When silver metaborate [Cc, #9] is calculated with r²SCAN shifted to the HSE06 gap, the refractive index for 589 nm light polarised at an angle of 22° to the a-axis is 1.78, the n (E ∥ b, λ = 589 nm) is 1.80 and the RI at 589 nm (31° from the c axis) is 1.89. When huntite-type terbium aluminum borate is calculated with r²SCAN shifted to the HSE06 gap, the no(589 nm) is 1.75 and the refractive index n in the crystallographic c direction at λ = 589 nm is 1.69. When K2PtNp3O12 [R-3m] is calculated with r²SCAN shifted to the HSE06 gap, the no(589 nm) is 2.29 and the refractive index n in the crystallographic c direction at λ = 589 nm is 2.39. When NpTlK₂Cl₆ [P2₁/c, #14] is calculated with r²SCAN+rVV10 shifted to the HSE06 gap, the refractive index n in the crystallographic c direction at λ = 589 nm is 1.72, the n(589 nm) for E ⊥ bc is 1.73 and the n (E ∥ b, λ = 589 nm) is 1.75. We ran r²SCAN+U shifted to the HSE06 gap on ULiRbCl₆ [P3̄1c, #163] and found that its no(589 nm) is 1.67 and its refractive index n in the crystallographic c direction at λ = 589 nm is 1.65. We ran r²SCAN shifted to the HSE06 gap on PuY₂Li₃Se₆ [C2/m, #12] and found that its n (λ = 589 nm, E nearly ⊥ ab) is 2.37, its refractive index for 589 nm light polarised at an angle of 16° to the a-axis is 2.54 and its refractive index at 589 nm in a direction 16° from the b axis is 2.54. When Np₃K₂RbS₈ [Cm, #8] is calculated with r²SCAN+rVV10 shifted to the HSE06 gap, the refractive index for 589 nm light polarised at an angle of 14° to the a-axis is 2.01, the n (E ∥ b, λ = 589 nm) is 2.37 and the RI at 589 nm (47° from the c axis) is 2.18. When ScCo₂SbO₆ [R3, #146] is calculated with r²SCAN+U shifted to the HSE06 gap, the no(589 nm) is 2.08 and the refractive index n in the crystallographic c direction at λ = 589 nm is 2.03. When Rh₂Rb₃O₄ [Cmcm, #63] is calculated with r²SCAN shifted to the HSE06 gap, the refractive index along the a axis at 589 nm is 2.08, the n (E ∥ b, λ = 589 nm) is 2.63 and the refractive index n in the crystallographic c direction at λ = 589 nm is 1.54. We ran r²SCAN shifted to the HSE06 gap on LaCaB₅O₁₀ [P2₁/c, #14] and found that its refractive index for 589 nm light polarised at an angle of 9° to the a-axis is 1.69, its n (E ∥ b, λ = 589 nm) is 1.70 and its n (λ = 589 nm, E nearly ⊥ ab) is 1.71. When C₁₃H₁₈N₂O [P2₁, #4] is calculated with r²SCAN+rVV10 shifted to the HSE06 gap, the n (E ∥ b, λ = 589 nm) is 1.70, the refractive index for 589 nm light polarised at an angle of 37° to the a-axis is 1.74 and the RI at 589 nm (43° from the c axis) is 1.75. When Tl₂SbF₅ [Cmcm, #63] is calculated with r²SCAN+rVV10 shifted to the HSE06 gap, the refractive index along the a axis at 589 nm is 1.96, the n (E ∥ b, λ = 589 nm) is 1.87 and the refractive index n in the crystallographic c direction at λ = 589 nm is 1.94. When Mn₃CaCl₈ [R3̄m, #166] is calculated with r²SCAN+U+rVV10 shifted to the HSE06 gap, the no(589 nm) is 1.82 and the refractive index n in the crystallographic c direction at λ = 589 nm is 1.78. We ran r²SCAN shifted to the HSE06 gap on BiSrBaSbO₆ [P1̄, #2] and found that its RI at 589 nm (42° from the c axis) is 2.19, its refractive index at 589 nm in a direction 48° from the b axis is 2.20 and its refractive index for 589 nm light polarised at an angle of 34° to the a-axis is 2.22. When Al₇CoBi₄O₁₈ [P2, #3] is calculated with r²SCAN+U shifted to the HSE06 gap, the n (E ∥ b, λ = 589 nm) is 2.04, the RI at 589 nm (24° from the c axis) is 2.05 and the refractive index for 589 nm light polarised at an angle of 24° to the a-axis is 2.06. When α-NaVO3 [C2/c] is calculated with r²SCAN shifted to the HSE06 gap, the RI at 589 nm (9° from the c axis) is 1.85, the n (E ∥ b, λ = 589 nm) is 1.96 and the principal refractive index at 589 nm (axis close to the bc-plane normal) is 1.98. When NaVO3 (β, metamunirite, Pnma) is measured, the refractive index is 1.78 (at 589 nm, least principal value).